First-principles data

Calculations on a (010)-oriented slab of ZrAuInTe3 (ca. 8 Å thick, in the ordered crystal's own setting, outermost In sites occupied by Hg) with HSE12s yield a calculated band gap of 0.0 eV.
Calculations on a (10-11) slab of RbBS2 in #167 (11.2 Å slab) with HSE06 hybrid DFT yield an EA of 2.1 eV.
Calculations on NaLa2TlS4 in P2/m with DFT (PBEsol) yield a calculated band gap of 1.5 eV.
With HSE06 hybrid DFT, we obtain for a (11-20) slab of HgCd3S2Te2 in #156 (4.4 Å slab) an E_surf of 0.1 J/m².